DFT results

Calculations on SnGe₄O(AsO₄)₆ in R3̄ with r2SCAN+rVV10 yield an energy separation to the next conduction band at the CBM of 1.88 eV, a minimum splitting between the top two valence bands near the VBM of 0.00 eV, a hole effective mass in the lightest direction of 3.80 m_e, a hole effective mass in the heaviest direction of 8.29 m_e, a splitting between the spin-up and spin-down valence band maxima of 0.00 eV and a splitting between the top two valence bands at the VBM of 0.00 eV.
With r2SCAN+rVV10, we obtain for the cesium gold iodide Cs₅AuI₄ in C2/m an energy separation to the next conduction band at the CBM of 0.42 eV, a minimum splitting between the top two valence bands near the VBM of 0.54 eV, a hole effective mass in the lightest direction of 2.11 m_e, a hole effective mass in the heaviest direction of 15.75 m_e, a splitting between the spin-up and spin-down valence band maxima of 0.00 eV and a splitting between the top two valence bands at the VBM of 0.70 eV.
With r2SCAN meta-GGA, we obtain for Ge11Si5O32 in Cmmm an energy separation to the next conduction band at the CBM of 0.79 eV, a minimum splitting between the top two valence bands near the VBM of 0.02 eV, a hole effective mass in the lightest direction of 1.21 m_e, a hole effective mass in the heaviest direction of 3.30 m_e, a splitting between the spin-up and spin-down valence band maxima of 0.00 eV and a splitting between the top two valence bands at the VBM of 0.16 eV.
With r2SCAN meta-GGA, we obtain for tetragonal strontium carbide in I4/mmm an energy separation to the next conduction band at the CBM of 4.57 eV, a minimum splitting between the top two valence bands near the VBM of 1.01 eV, a hole effective mass in the lightest direction of 2.23 m_e, a hole effective mass in the heaviest direction of 3.82 m_e, a splitting between the spin-up and spin-down valence band maxima of 0.00 eV and a splitting between the top two valence bands at the VBM of 1.16 eV.
Calculations on lithium metathioborate in I4̄2d with r2SCAN meta-GGA yield an energy separation to the next conduction band at the CBM of 2.55 eV, a minimum splitting between the top two valence bands near the VBM of 0.65 eV, a hole effective mass in the lightest direction of 0.43 m_e, a hole effective mass in the heaviest direction of 0.64 m_e, a splitting between the spin-up and spin-down valence band maxima of 0.00 eV and a splitting between the top two valence bands at the VBM of 0.72 eV.
Calculations on LiCuAl2S4 in I-4 with r2SCAN meta-GGA yield an energy separation to the next conduction band at the CBM of 0.34 eV, a minimum splitting between the top two valence bands near the VBM of 0.00 eV, a hole effective mass in the lightest direction of 4.99 m_e, a hole effective mass in the heaviest direction of 8.91 m_e, a splitting between the spin-up and spin-down valence band maxima of 0.00 eV and a splitting between the top two valence bands at the VBM of 0.08 eV.
Calculations on the sodium praseodymium yttrium oxide Na₃Pr₂YO₆ in C2/m with r2SCAN+rVV10 yield an energy separation to the next conduction band at the CBM of 0.86 eV, a minimum splitting between the top two valence bands near the VBM of 0.00 eV, a hole effective mass in the lightest direction of 3.54 m_e, a hole effective mass in the heaviest direction of 6.40 m_e, a splitting between the spin-up and spin-down valence band maxima of 0.00 eV and a splitting between the top two valence bands at the VBM of 0.13 eV.
Calculations on InAlTeO6 in P312 with r2SCAN+rVV10 yield an energy separation to the next conduction band at the CBM of 4.52 eV, a minimum splitting between the top two valence bands near the VBM of 0.08 eV, a hole effective mass in the lightest direction of 1.99 m_e, a hole effective mass in the heaviest direction of 16.6 m_e, a splitting between the spin-up and spin-down valence band maxima of 0.00 eV and a splitting between the top two valence bands at the VBM of 0.56 eV.
With r2SCAN meta-GGA, we obtain for ordered Mg₀.₅Zn₀.₅O in Pna2₁ an energy separation to the next conduction band at the CBM of 4.19 eV, a minimum splitting between the top two valence bands near the VBM of 0.00 eV, a hole effective mass in the lightest direction of 3.40 m_e, a hole effective mass in the heaviest direction of 4.52 m_e, a splitting between the spin-up and spin-down valence band maxima of 0.00 eV and a splitting between the top two valence bands at the VBM of 0.02 eV.
With r2SCAN+rVV10, we obtain for ScAlTeO₆ in P4₂nm an energy separation to the next conduction band at the CBM of 0.15 eV, a minimum splitting between the top two valence bands near the VBM of 0.34 eV, a hole effective mass in the lightest direction of 1.68 m_e, a hole effective mass in the heaviest direction of 1.97 m_e, a splitting between the spin-up and spin-down valence band maxima of 0.00 eV and a splitting between the top two valence bands at the VBM of 0.71 eV.
Calculations on the lithium copper aluminum sulfide Li₃Cu₂Al₅S₁₀ in P2₁ with r2SCAN meta-GGA yield an energy separation to the next conduction band at the CBM of 0.41 eV, a minimum splitting between the top two valence bands near the VBM of 0.00 eV, a hole effective mass in the lightest direction of 4.61 m_e, a hole effective mass in the heaviest direction of 12.98 m_e, a splitting between the spin-up and spin-down valence band maxima of 0.00 eV and a splitting between the top two valence bands at the VBM of 0.02 eV.
With r2SCAN+rVV10, we obtain for Al4Ge3Sb4SiO24 in Cmm2 an energy separation to the next conduction band at the CBM of 1.02 eV, a minimum splitting between the top two valence bands near the VBM of 0.19 eV, a hole effective mass in the lightest direction of 1.37 m_e, a hole effective mass in the heaviest direction of 26.18 m_e, a splitting between the spin-up and spin-down valence band maxima of 0.00 eV and a splitting between the top two valence bands at the VBM of 0.31 eV.
With r2SCAN meta-GGA, we obtain for silicon carbide in Pnma an energy separation to the next conduction band at the CBM of 0.18 eV, a minimum splitting between the top two valence bands near the VBM of 0.00 eV, a hole effective mass in the lightest direction of 0.65 m_e, a hole effective mass in the heaviest direction of 2.72 m_e, a splitting between the spin-up and spin-down valence band maxima of 0.00 eV and a splitting between the top two valence bands at the VBM of 0.02 eV. In experiments on SiC (phase not stated), the hole mass is 1 m_e (mean value).
With r2SCAN+rVV10, we obtain for Tl2Al(BO3)3 in C2/c an energy separation to the next conduction band at the CBM of 0.99 eV, a minimum splitting between the top two valence bands near the VBM of 0.00 eV, a hole effective mass in the lightest direction of 1.35 m_e, a hole effective mass in the heaviest direction of 42.57 m_e, a splitting between the spin-up and spin-down valence band maxima of 0.00 eV and a splitting between the top two valence bands at the VBM of 0.13 eV.
Calculations on Rb3Na(TeO3)2 in P-3 with r2SCAN+rVV10 yield an energy separation to the next conduction band at the CBM of 1.15 eV, a minimum splitting between the top two valence bands near the VBM of 0.25 eV, a hole effective mass in the lightest direction of 1.11 m_e, a hole effective mass in the heaviest direction of 3.56 m_e, a splitting between the spin-up and spin-down valence band maxima of 0.00 eV and a splitting between the top two valence bands at the VBM of 0.44 eV.
With r2SCAN meta-GGA, we obtain for Mg2ZnS3 in Cmc21 an energy separation to the next conduction band at the CBM of 1.05 eV, a minimum splitting between the top two valence bands near the VBM of 0.00 eV, a hole effective mass in the lightest direction of 0.81 m_e, a hole effective mass in the heaviest direction of 2.39 m_e, a splitting between the spin-up and spin-down valence band maxima of 0.00 eV and a splitting between the top two valence bands at the VBM of 0.05 eV.